First-principles data

At the DFT (r2SCAN) level, N on O's site in amorphous InGaZnO4 of low density (5.53 g/cm³) (at an O site originally bonded to Ga at 1.83 Å, Zn at 1.98 Å, In at 2.16 Å, Zn at 2.49 Å) (remark: a learned potential made the glass; not checked against measurements, and a related check on crystals missed; the RPA puts such levels lower in energy; one site in one model) shows an E_c − ε(+/-) of 0.92 eV.